First-principles data

| Formula | Symmetry | Case | Method | Remark | Result | experiment |
|---|---|---|---|---|---|---|
| Ag4Bi2O5 | Pnna | - | r²SCAN | - | theoretical band gap 2.03 eV | - |
| ordered Mg0.5Zn0.5S | P-4m2 | (100) surface | HSE06, as a correction to r²SCAN+rVV10 | from the mean of two faces 0.7 eV apart | ionisation energy by HSE06 6.98 eV; electron affinity by HSE06 3.12 eV | - |
| W2C | P-31m | (11-21) surface | r²SCAN | - | adsorption energy of H2O by r2SCAN -1.04 eV; adsorption energy of NH3 by r2SCAN -1.46 eV; adsorption energy of H2O less that of NH3 by r2SCAN 0.417 eV | - |
| TaW2 | Fmmm | - | r²SCAN | - | volume 16.5 Å³ per atom | - |
| Hf3GaC | Cmcm | interstitial Cl | r²SCAN | with one C atom pushed out of its site, with the framework broken | binding energy of one added Cl atom -1.71 eV | - |
| K3Ag3As2 | R-3m | (0001) surface | the study of adsorption in HSE06+D4 (starting from r²SCAN's structures) | - | adsorption energy of CO by HSE06+D4 -0.29 eV | - |
| ordered Sb2Se0.75S2.25 | P-1 | - | r²SCAN+rVV10 | - | density 4.91 g/cm³; energy above competing phases 4 meV/atom; cohesive energy 3.22 eV/atom | - |
| Nb3Al2C | P4132 | (221) surface, slab: large | RPBE | - | adsorption energy of O by RPBE -2.362 eV | - |
| inverse trirutile Cr2WO6 | P42/mnm | double counting: following, kelvin: 600, wavelength: 633 | r²SCAN+DMFT at 600 K with no U on the anions, paramagnetic, at long wavelengths | - | long-wave refractive index by DMFT 2.60 | - |
| YIn3S6 | P21/m | - | DD-RSH-CAM with spin-orbit coupling | - | theoretical excess of the least direct gap over the band gap by DD-RSH-CAM 0.19 eV | - |
| pentaniobium trisilicide | I4/mcm | - | GGA-PBEsol | - | net moment 0.00 μB per atom | - |
| TaPt2Be | P4/mmm | - | r²SCAN | - | net moment 0.00 μB per atom | - |
| Ta2V3Mn | R-3m | (11-20) surface, nonmagnetic calculation | GGA-PBEsol | - | surface energy 3.39 J/m² | - |
| CaGd2BeO5 | Pna21 | - | r²SCAN | the magnetic order is undecided | net moment 0.00 μB per atom | - |
| hafnium silicate | I41/amd | neutral O-site vacancy (VO), in the oxygen-rich limit | r²SCAN | - | defect formation energy 6.19 eV | - |
| FeAl2B2 | P4/mbm | - | r²SCAN | - | energy of formation -0.14 eV per atom | - |
| YAu3Zn2 | P63/mmc | - | r²SCAN | - | surface energy of the lowest termination of the easiest face 0.93 J/m²; work function of the lowest termination of the easiest face 4.21 eV | - |
| VMnB3 | Cmcm | - | r²SCAN | - | volume 8.3 Å³ per atom | - |
| Pb2PrSbO6 | R-3 | - | HSE | 4f levels left out | theoretical least direct gap 3.98 eV; theoretical band gap with spin-orbit coupling 3.80 eV | - |
| silver thioantimonite | P212121 | - | r²SCAN | - | shear modulus 8 GPa; Young's modulus 21 GPa | - |
| CdSn2As2 | I41/amd | - | r²SCAN+rVV10 | - | net moment 0.00 μB per atom | - |
| MgCuAl2 | Cmcm | - | r²SCAN | - | adsorption energy of O by r2SCAN -2.057 eV | - |
| ErNiIn | P-62m | - | GGA-PBEsol | - | shear modulus 35 GPa; Young's modulus 93 GPa | - |
| Ni3(AsO4)2 | Cmce | - | r²SCAN+U+rVV10 | - | density 5.58 g/cm³; energy above competing phases -20 meV/atom | Ni3(AsO4)2 (xanthiosite, P21/c): density = 5.37 g/cm³ (measured specific gravity) |